Computed values

| Formula | Space group | Case | Theory | ⁶⁹Ga quadrupolar coupling constant C_Q [MHz] | Spin density integrated over the atom's Voronoi cell [electrons] |
|---|---|---|---|---|---|
| wurtzite GaN | P63mc | Fe on Ga's site next to interstitial Li, charge 0, spin 2, about Cs symmetry, nucleus: Ga with 4 N at 1.91 to 1.97 Å, 3.19 Å from the atom with the most spin | DD-PBE0 on HSE06 geometries | -7.46 | 0.007 |